* NbRhTe2 in P21/c: r2SCAN+rVV10 energy of formation -0.51 eV per atom
* CrTa4S8 in P63/mmc: DFT-r2SCAN states at the Fermi level per eV per atom of its element (Cr 3d) 0.25, states at the Fermi level per eV per atom of its element (Ta 5d) 0.48, states at the Fermi level per eV per atom of its element (S 3p) 0.066
* CuMgRhF6 in P42nm: DFT-r2SCAN field gradient Vzz (Cu) -2.02 ×10²¹ V/m², field gradient's asymmetry (Cu) 0.74, quadrupole coupling size (Cu) 10.8 MHz, highest NQR line (Cu) 5.85 MHz, field gradient Vzz (Mg) 0.72 ×10²¹ V/m², field gradient's asymmetry (Mg) 0.36
* triclinic C$_{18}$H$_{20}$MnN$_4$O$_6$S$_2$ in P$\bar{1}$: r2SCAN+rVV10 volume 9.9 Å³ per atom
* BaAl2(P2O7)2 in P-1: DFT-r2SCAN quadrupole coupling size (Al) 1.29 MHz, highest NQR line (Al) 0.384 MHz
* triclinic Cs$_2$HgB$_9$Se$_9$ in P$\bar{1}$: r2SCAN shifted to the HSE06 gap onset of direct absorption at 1 per μm 3.15 eV, computed onset above band gap 0.29 eV, onset of direct absorption at 10 per μm 3.43 eV, direct absorption at 589 nm 0.00 per μm, efficiency of an ideal solar cell 0.5 μm thick by direct absorption 3.1 %
* trigonal Ir$_2$ZnSn$_2$ in P$\bar{3}$m1: DFT-r2SCAN shear modulus 58.2 GPa, Young's modulus 156 GPa, Poisson ratio 0.34, density 12.6 g/cm³, hydrostatic bulk modulus 159 GPa, universal anisotropy index 0.30
* orthorhombic BaRu$_3$Sn$_6$ in Cmcm: DFT-r2SCAN field gradient Vzz (Ba) 4.42 ×10²¹ V/m², field gradient's asymmetry (Ba) 0.95, quadrupole coupling size (Ba) 25.2 MHz, highest NQR line (Ba) 14.4 MHz
* tetragonal CoPO$_4$ (cobalt(III) phosphate) in I$\bar{4}$: r2SCAN+U energy above hull 63 meV/atom, density 2.78 g/cm³
* orthorhombic Sc$_4$Al$_3$Sn in Pmm2: DFT-r2SCAN mean interband ε2 from 800 to 2500 nm 25
* SrAl2As2O7 in R32: r2SCAN shifted to the HSE06 gap refractive index at 589 nm (across c) 1.78, refractive index at 589 nm (along c) 1.69
* monoclinic BaLaCoO$_4$ in Cm: r2SCAN+U plasma frequency 2.08 eV, rms Fermi velocity 4.41 ×10⁵ m/s, resistivity times mean free path 51.2 ×10⁻¹⁶ Ω m², lowest plasma frequency 0.59 eV, highest plasma frequency 2.52 eV, resistivity times mean free path along best axis 35.0 ×10⁻¹⁶ Ω m²
* orthorhombic Ca$_2$Zn$_5$In in Cmcm: DFT-r2SCAN states at the Fermi level per eV per atom of its element (Ca 3d) 0.65, states at the Fermi level per eV per atom of its element (Zn 3d) 0.008, states at the Fermi level per eV per atom of its element (In 5s) 0.029, states at the Fermi level per eV per atom of its element (In 5p) 0.72
* monoclinic Tl$_2$Ba$_2$AgO$_6$ in C2/m: DFT-r2SCAN quadrupole coupling size (Ba) 14.8 MHz, highest NQR line (Ba) 7.81 MHz
* tetragonal Sr$_3$BiTe$_4$ in I4/mmm: r2SCAN+rVV10 electrons per atom (filled shells, Bi 6s) 2.0, band centre from the Fermi level (filled shells, Bi 6s) -11.51 eV, electrons per atom (filled shells, Bi 6p) 2.9, electrons per atom (filled shells, Te 5s) 1.8, band centre from the Fermi level (filled shells, Te 5s) -11.64 eV, electrons per atom (filled shells, Te 5p) 5.1
* orthorhombic CaPdAg$_2$ in Cmcm: DFT-r2SCAN resistivity times mean free path along worst axis 21.6 ×10⁻¹⁶ Ω m²
* monoclinic CuUI$_6$ in C2: r2SCAN+rVV10 energy of formation -0.74 eV per atom
* monoclinic Co$_3$Ni$_2$Pt$_2$ in C2/m: DFT-r2SCAN magnetisation 1.10 T, spin polarisation at Fermi level -68 %
* RbAgMn2Br8 in P-3: r2SCAN+U+rVV10 field gradient Vzz (Mn) -0.39 ×10²¹ V/m², field gradient's asymmetry (Mn) 0.00, quadrupole coupling size (Mn) 3.11 MHz, highest NQR line (Mn) 0.934 MHz
* trigonal Cs$_3$RbCd$_2$F$_9$ in P$\bar{3}$m1: DFT-r2SCAN states at the Fermi level per eV per atom of its element (Cd 4d) 0.40, states at the Fermi level per eV per atom of its element (F 2p) 0.36
* tetragonal Ba$_2$Pt$_3$CuSi$_4$ in P$\bar{4}$m2: DFT-r2SCAN field gradient Vzz (Ba) 2.78 ×10²¹ V/m², field gradient's asymmetry (Ba) 0.42, quadrupole coupling size (Ba) 15.9 MHz, highest NQR line (Ba) 8.17 MHz, field gradient Vzz (Cu) 1.07 ×10²¹ V/m², field gradient's asymmetry (Cu) 0.00
* Y4PtS3 in Cmmm: DFT-r2SCAN permittivity at 633 nm (ε1) 1.7, permittivity at 633 nm (ε2) 6.5
* monoclinic Rb$_2$VSe$_5$ in C2: r2SCAN+rVV10 quadrupole coupling size (V) 6.28 MHz, highest NQR line (V) 1.34 MHz
* rhombohedral Ca$_3$YAl$_8$ in R3m: DFT-r2SCAN mean Bader charge (Ca) 1.26 e, mean Bader charge (Y) 1.43 e, mean Bader charge (Al) -0.65 e